r2SCAN+rVV10 predicts that Ir on the Cu site in chalcopyrite-type CuPN2 (1 of 10 replaced) has a ΔE_sub of 3.88 eV.
PBEsol+D3(BJ) predicts that Cu substituting for Hg (next to 3 S and 1 Te) in Cd2Hg2S3Te [Pm] (1 in 8) (remark: doubtful: it includes the strain energy of another functional's geometry) has a ΔE_sub of 0.68 eV.